First-principles data

HSE06 on r2SCAN geometries predicts that Ta-doped Zn2SnO4 (P4122), 12.5% Ta_Zn, 3.1×10²¹ cm⁻³ (periodic array of neutral dopants, site beside 6 O, at the undoped r2SCAN lattice, site symmetry 1, no spin-orbit coupling) (remark: not checked against measurements) has a calculated intrinsic band gap of the host material of 3.228 eV and a calculated E_LUMO − E_HOMO of the doped cell over the sampled k-points of 0.433 eV. r²SCAN predicts that Bi-doped β-Ga2O3 (C2/m, 4.17% of Ga sites substituted, 1.6×10²¹ cm⁻³) (periodic array of neutral dopants, site beside 6 O, at the undoped r2SCAN lattice, site symmetry m, no spin-orbit coupling) (remark: not checked against measurements) has a calculated intrinsic band gap of the host material of 2.964 eV and a calculated E_LUMO − E_HOMO of the doped cell over the sampled k-points of 1.968 eV.